compound; case; theory; remark; result
reconstructed amorphous SiO2 with F; one impact of a neutral 50 eV Ar atom, incident at 30° from the normal, on a line that passes 1.24 Å from O 2.6 Å below the top and 1.90 Å from Si 4.0 Å below the top, slab at 0 K; r²SCAN molecular dynamics; "one trajectory, not a mean; a learned potential made the glass"; maximum recoil energy of any F target atom 0.52 eV
fluorinated monoclinic HfO2(001) surface with 7.6 bridging F atoms per nm²; C atom (bonded to O, and to Hf of the surface) of intact adsorbed CO, coverage 0.95 per nm²; r²SCAN+rVV10; "one of several forms of this termination; the surface is metastable, as it has a lower form"; "interatomic distance between bonded C and O atoms 1.12 Å; r(C_ads–Hf_surf) 2.51 Å; height above the topmost non-hydrogen atom of the adsorbate-free surface 1.2 Å"